Simulation summary

Within r²SCAN+rVV10, the (101) surface of Ti10CuGa2Sb5 in Cm is found to have a surface energy of 1.70 J/m².
Within HSE06 with spin-orbit coupling, triclinic PbSnC₄N₂H₁₆I₆ in P1, #1 is found to have an excess of the least direct gap over the band gap with spin-orbit coupling in HSE06 of 0.02 eV.
Within HSE06+D3, rhombohedral K₂Na₂Sn₂Sb₂IBr in R3m, #160 is found to have a calculated least direct gap of 1.83 eV, a density of 4.23 g/cm³ and an energy above competing phases of 39 meV/atom.
Within DFT-LDA, trigonal SrAlSn in P3m1, #156 is found to have a net magnetic moment of 0.00 μB per atom.
Zn2SnSeSCl4 in Pcca was studied in HSE, where its calculated least direct gap equals 2.57 eV and its calculated band gap with spin-orbit coupling equals 2.30 eV.
orthorhombic Mg₃Te₂Se in Imm2, #44 was studied in HSE, where its calculated least direct gap equals 3.08 eV.
The (101) surface plane of tetragonal Ca₂V₂O₇ (calcium pyrovanadate) in P4₁2₁2, #92 was studied in r²SCAN, where its ionization potential equals 7.01 eV.
tetragonal CoMn₅N₄ in P4/mmm, #123 was studied in r²SCAN, where its net magnetic moment equals 0.20 μB per atom.